Within r2SCAN+rVV10, tin monosulfide (P-1, #2) (at T = 300 K) is found to have a cutoff frequency for 50% of the phonon heat transport of 37 cm-1 and a cutoff frequency for 90% of the phonon heat transport of 179 cm-1. Within DFT-r2SCAN, BaCa2Ti2H14 (I4/mmm) is found to have a u_rms,∥c(H, 298 K) of 0.146 angstrom and a u_rms of H perpendicular to c at 298 K of 0.150 angstrom.